Simulation summary

r2SCAN+rVV10 run on Cs4NiP2S8 [P-1] finished: energy separation between the two highest valence bands = 0.00 eV
DFT-r2SCAN run on TiCo₂Ir intermetallic [P4/mmm, no. 123] finished: minimum Co–Co interatomic distance = 2.58 Å, first-neighbor distance r(Ti–Ir) = 2.58 Å
DFT-r2SCAN run on bismuth magnesium oxide BiMgO₃ [R3̄, no. 148] finished: average volume of bismuth atoms by Bader partitioning = 15.5 Å³, average volume of magnesium atoms by Bader partitioning = 5.0 Å³, average volume of oxygen atoms by Bader partitioning = 15.6 Å³
DFT-r2SCAN run on actinium tin oxide Ac₅Sn₂O₁₂ [C2/m, no. 12] finished: calculated E_g (with SOC) = 0.00 eV
DFT-r2SCAN run on Zr₃Pd intermetallic [Pm3̄n, no. 223] finished: unscreened Drude ħω_p = 4.02 eV, lowest plasmon frequency = 12.73 eV, localized surface plasmon resonance quality factor −ε_1/ε_2 at 633 nm = 0.39, percentage of solar radiation absorbed by an opaque slab = 32 %, light transmittance τ_v of a 10 nm layer = 19 %, mean imaginary part of the interband dielectric function from 800 to 2500 nm = 53
r2SCAN+rVV10 run on La₅As₄Br [I4/m, no. 87] finished: Fermi-level DOS projected onto La 5d orbitals (per eV per La atom) = 0.51, Fermi-level DOS projected onto La 4f orbitals (per eV per La atom) = 0.086, Fermi-level DOS projected onto As 4s orbitals (per eV per As atom) = 0.002, Fermi-level DOS projected onto As 4p orbitals (per eV per As atom) = 0.074, Fermi-level DOS projected onto Br 4p orbitals (per eV per Br atom) = 0.028
DFT-r2SCAN run on CuZn₂In intermetallic [P2₁/m, no. 11] finished: unscreened Drude ħω_p = 7.67 eV, minimum principal-axis bare plasma energy ħω_p,min = 6.74 eV, lowest plasmon frequency = 11.96 eV, localized surface plasmon resonance quality factor −ε_1/ε_2 at 633 nm = 0.95, percentage of solar radiation absorbed by an opaque slab = 18 %, light transmittance τ_v of a 10 nm layer = 12 %
DFT-r2SCAN run on Sr2Y2Sn2O [I4/mmm] finished: real part of the dielectric constant at a wavelength of 633 nm = 8.5, imaginary dielectric function ε_2(633 nm) = 9.5
DFT-r2SCAN run on Pt₂FeAl intermetallic [P4/mmm, no. 123] finished: ρλ product along the least favorable axis = 15.0 ×10⁻¹⁶ Ω m²
DFT-r2SCAN run on Y₂Sc₃Sn₄ intermetallic [P2₁/c, no. 14] finished: G-modulus = 44.7 GPa, modulus of elasticity in tension = 111 GPa, negative ratio of transverse to axial strain = 0.24, crystal density = 5.77 g/cm3, B = 72.3 GPa, universal anisotropy index (5G_V/G_R + K_V/K_R − 6) = 0.26
DFT-r2SCAN run on Ba2RhAu [P21/m] finished: principal component of the electric field gradient at the rhodium site = 5.90 ×10²¹ V/m², (V_xx − V_yy)/V_zz at the Rh site = 0.12
DFT-r2SCAN run on TlAlW2O8 [P-3m1] finished: tungsten 5d occupation number per atom = 3.2, centre of gravity of the occupied W 5d states with respect to the top of the valence band = -3.60 eV, oxygen 2p occupation number per atom = 4.8, centre of gravity of the occupied O 2p states with respect to the top of the valence band = -2.10 eV
DFT-HSE06 run on CH₆N₆O₅ [P1̄, no. 2] finished: calculated minimum vertical gap between the valence and conduction bands = 4.81 eV, calculated E_g (with SOC) = 4.79 eV
r2SCAN+rVV10 run on C16H21AlClN [P-1] finished: electron m* at 8° relative to [101̄] = 4.1 m₀, electron effective mass m* along a direction tilted 14° from the reciprocal axis b* = 5.0 m₀, electron m* at 14° relative to [101] = 7.8 m₀
DFT-r2SCAN run on TaVWMo3 [P21/m] finished: principal component of the electric field gradient at the tantalum site = -4.46 ×10²¹ V/m², (V_xx − V_yy)/V_zz at the Ta site = 0.59, absolute value of the nuclear quadrupole coupling constant of tantalum = 342 MHz, highest nuclear quadrupole resonance frequency of tantalum = 70.6 MHz, principal component of the electric field gradient at the vanadium site = 0.58 ×10²¹ V/m², (V_xx − V_yy)/V_zz at the V site = 0.55
DFT-r2SCAN run on zirconium rhodium zinc germanide ZrRh₄Zn₂Ge [P4/mmm, no. 123] finished: second-order elastic constant C11 = 295 GPa, second-order elastic constant C12 = 139 GPa, second-order elastic constant C13 = 173 GPa, second-order elastic constant C33 = 252 GPa, second-order elastic constant C44 = 85.9 GPa, second-order elastic constant C66 = 109 GPa